Simulation summary

We ran rev-vdW-DF2//r²SCAN+rVV10 on the etch step (*Si)GeH2Cl + HCl(g) → *SiH + GeH2Cl2(g) (HCl breaking the last Ge-Si back bond) on slab of Si(111) whose top-layer atoms are each capped with one H (1.15 nm² surface cell) (remark: r2SCAN+rVV10 missed its lab check on barriers) and found that its activation barrier relative to the adsorbed reactants is 1.76 eV, its transition-state energy relative to the separated reactants is 1.49 eV and its backward barrier from the surface-bound products is 1.83 eV. When the etch step (*O)3SiF + HF(g) + H2O(g) → (*O)2SiF2 + *OH + H2O(g) (HF breaking the Si-O back bond, with H2O as the proton's relay) on α-quartz SiO2(10-10) with 7.6 vicinal silanols per nm² (1.31 nm² cell) is calculated with r²SCAN+rVV10 (remark: this method missed its lab check on barriers; a higher saddle may lie on the way; a lower path may exist; the reference surface relaxed to a lower form), the activation barrier relative to the adsorbed state is 1.62 eV, the transition-state energy relative to the separated reactants is 0.18 eV and the backward barrier from the adsorbed product state is 0.73 eV. We ran optB88-vdW//r²SCAN+rVV10 on the reaction N-H* + RuCp2 → N-Ru(C5H5)* + CpH (RuCp2 = bis(cyclopentadienyl)ruthenium) on β-Si3N4(0001) with 6.0 × 10¹⁴ cm⁻² OH and 6.0 × 10¹⁴ cm⁻² NH (1.50 nm² supercell) (remark: r2SCAN+rVV10 missed its lab check on barriers; a higher saddle may lie on the way; a lower path may exist; a structure isn't fully relaxed; the slab has a lower form) and found that its activation energy from the adsorbed state is 2.62 eV and its transition-state energy relative to the separated reactants is 1.86 eV. When the reaction Ge-H* + BuSH → Ge-SBu* + H2 (BuSH = butanethiol) on Si0.5Ge0.5(100)-2×1 surface with one hydrogen atom bonded to each end of every dimer (1.22 nm² supercell) is calculated with rev-vdW-DF2//r²SCAN+rVV10 (remark: r2SCAN+rVV10 missed its lab check on barriers; one random arrangement of the alloy), the activation energy from the adsorbed state is 1.43 eV and the transition-state energy relative to the separated reactants is 1.05 eV. When the reaction AsH3(g) → AsH2* + H* (dissociative adsorption; AsH2 goes to the Si atom and H to the Sn atom) at the two atoms of one dimer (bare Si and bare Sn) on clean Si(001)-2×1 (2.36 nm² cell) is calculated with HSE06-D3(BJ)//r²SCAN+rVV10 (remark: r2SCAN+rVV10 missed its lab check on barriers; a lower path may exist), the activation barrier relative to the adsorbed state is 1.07 eV, the transition-state energy relative to the separated reactants is -0.25 eV and the barrier for the reverse reaction is 1.58 eV. When the reaction aniline → NHPh* + H* (by N-H scission) on monoclinic HfO2(-111) hydroxylated to 2.3 OH/nm² at terminal sites and 2.3 OH/nm² at bridging sites (1.31 nm² supercell) is calculated with rev-vdW-DF2//r²SCAN+rVV10 (remark: r2SCAN+rVV10 missed its lab check on barriers; the adsorbed and transition states count from slightly different forms of the surface; the reference surface relaxed to a lower form; the surface rearranged as it relaxed), the activation energy from the adsorbed state is 0.88 eV. When the reaction MoOCl4 → MoOCl3* + Cl* at a full inhibitor layer of pyridine (bound by pyridine → C5H4N* + ½ H2; 4.5 per nm²) on clean TiN(100) (1.78 nm² supercell) is calculated with optB88-vdW//r²SCAN+rVV10 (remark: not checked against measurements; its electronic state is in doubt; the adsorbed precursor is ionized, so this holds only at about one per cell), the activation energy from the adsorbed state is 0.91 eV. When the reaction GeH4(g) → GeH3* + H* (dissociative adsorption) at the two atoms of one dimer (bare Si and bare Si) on clean Si(001)-(2×1) with one P atom in the nearest equivalent top-layer site not bonded to the reaction site (2.36 nm² surface cell) is calculated with HSE06-D3(BJ)//r²SCAN+rVV10 (remark: r2SCAN+rVV10 missed its lab check on barriers), the activation barrier relative to the adsorbed state is 0.31 eV, the transition-state energy relative to the separated reactants is -0.18 eV and the barrier for the reverse reaction is 2.35 eV.